According to r2SCAN+rVV10, monoclinic Ba4GeI4 (space group C2/m, monoclinic) has an electron band mass of 0.48 m0.

At the r²SCAN level, orthorhombic Sr2Mg5Au3 (space group Cmc21, orthorhombic) shows a ΔE_f of -0.51 eV per atom.

According to r2SCAN+rVV10, trigonal KGaAl2I8 (space group P-3, trigonal) has a number of electrons in occupied 5p states per I atom of 5.3 and a mean energy of the filled iodine 5p states measured from the valence band edge of -1.99 eV.

According to r²SCAN, tetragonal NiPtZnAl (space group P4mm, tetragonal) has a Zn NQCC (absolute value) of 3.78 MHz, a highest Zn NQR frequency of 1.13 MHz, an EFG V_zz (Al) of -0.27 ×10²¹ V/m², an asymmetry parameter of the electric field gradient at Al of 0.00, an Al NQCC (absolute value) of 0.955 MHz and a highest Al NQR frequency of 0.286 MHz.

According to r²SCAN, tetragonal Mg3InSn4 (space group P4/mmm, tetragonal) has a width of the hyperbolic frequency range of 0.00 eV and an average interband dielectric loss factor ε″ over the 800–2500 nm band of 46.

According to r²SCAN, monoclinic K5NpO6 (space group C2/m, monoclinic) has a Np–O nearest-neighbor distance of 2.02 angstrom and a K–O nearest-neighbor distance of 2.64 angstrom.

According to r²SCAN, triclinic Na2HfSi2O7 (space group P-1, triclinic) has a Si–O nearest-neighbor distance of 1.60 angstrom, a Hf–O nearest-neighbor distance of 2.04 angstrom and a Na–O nearest-neighbor distance of 2.36 angstrom.

At the r²SCAN level, triclinic In5Ga2Sn (space group P-1, triclinic) shows an EFG V_zz (Ga) of -4.99 ×10²¹ V/m², an asymmetry parameter of the electric field gradient at Ga of 0.48, a Ga NQCC (absolute value) of 20.6 MHz, a highest Ga NQR frequency of 10.7 MHz, an EFG V_zz (Sn) of -9.37 ×10²¹ V/m² and an asymmetry parameter of the electric field gradient at Sn of 0.10.

At the r²SCAN level, rhombohedral TbAl3 (space group R-3m, rhombohedral) shows an incompressibility of 77 GPa.

At the r²SCAN level, orthorhombic Ca3Pt3Zn (space group Cmcm, orthorhombic) shows a density of states at the Fermi level of 0.34 per eV per atom.

According to r²SCAN, rhombohedral Mg8Ag6Sn (space group R-3, rhombohedral) has a real part ε_1 of the complex permittivity for 633 nm light of -12 and an optical dielectric constant (imaginary part, 633 nm) of 16.

At the r2SCAN+rVV10 shifted to the HSE06 gap level, Na2MgBr4 (space group Cmmm) shows an index of refraction for a-polarized light (589 nm) of 1.74, a refractive index along the b axis at 589 nm of 1.74 and a n (E ∥ c, λ = 589 nm) of 1.75.

According to r²SCAN, cubic CrMnAs (space group F-43m, cubic) has a Drude plasma frequency of 4.41 eV, a Fermi-surface rms average of v_F of 5.45 ×10⁵ m/s, a ρλ of 14.1 ×10⁻¹⁶ Ω m² and a degree of transport spin polarisation of 75 %.

According to r2SCAN+rVV10, Sr8PdN4 (space group R-3m) has an average Bader volume of Sr of 25.9 Å^3, an average Bader volume of Pd of 63.4 Å^3 and an average Bader volume of N of 22.0 Å^3.

At the HSE06 level, triclinic C26H22Bi2Br6S4 (space group P-1, triclinic) shows a computed min. direct gap of 2.76 eV, a computed E_gap with SO coupling of 2.05 eV and a computed minimum vertical band gap in the presence of SOC of 2.07 eV.

At the r2SCAN+U level, YCrSbO6 (space group P-31c) shows a ⟨q_Bader⟩(Y) of 2.35 e, a ⟨q_Bader⟩(Cr) of 2.11 e, a ⟨q_Bader⟩(Sb) of 3.06 e and a ⟨q_Bader⟩(O) of -1.25 e.